Q: What does DFT (PBE) give for hexagonal Ge3Si3N8 (space group P-6, #174) (under biaxial strain of -1% in the (0001) plane)?
A: The lowest optical phonon at the zone centre (negative if imaginary) is 133.6 cm⁻¹.

Task: estimate the SevenNet-l3i5+D3(BJ) (machine-learned potential) result for WZ AlAs.
Answer: elastic constant C44 24.67 GPa, Poisson's ratio (Hill average) 0.321, Vickers hardness (empirical estimate) 4.486 GPa, longitudinal speed of sound in a polycrystal 5.511 km/s, transverse speed of sound in a polycrystal 2.827 km/s and elastic Debye temperature 332.7 K
As measured, AlAs (F-43m) has a Knoop hardness of 490 kgf/mm² and a longitudinal speed of sound of 5.7 km/s (approximate, derived from GaAs/AlAs superlattice line frequencies with elastic model, along growth axis, Raman folded acoustic phonons). As measured, AlAs (cubic, F-43m) has a Debye temperature of 417 K (300 K). As measured, AlAs (zincblende, F-43m) has a Poisson's ratio of 0.3.